Crystal & Method & Remark & Reaction energy (each species adsorbed separately) [eV] \\
\hline
SiO* → O* + Si* on Ru(10$\bar{1}$1) & optB88-vdW//rev-vdW-DF2 & not checked against measurements & -0.54 \\
reaction RhO(MeCp)* → Rh(MeCp)* + O* on Rh(111) & rev-vdW-DF2 & this method puts whole depositions too far uphill & -0.26 \\